First-principles data

Task: estimate the r2SCAN+rVV10 result for wurtzite-type GaN with calcium substituted on 25% and niobium on 12.5% of the cation sites (zero pressure, one Ga₃₀Ca₁₂Nb₆N₄₈ SQS).
Answer: (Z*_11 + Z*_22)/2 of Ga, mean, with axis 3 along c 2.80 e, average Born effective charge of Ga, ∥ c 2.72 e, (Z*_11 + Z*_22)/2 of Nb, mean, with axis 3 along c 4.08 e, average Born effective charge of Nb, ∥ c 4.12 e, (Z*_11 + Z*_22)/2 of Ca, mean, with axis 3 along c 2.15 e and average Born effective charge of Ca, ∥ c 2.33 e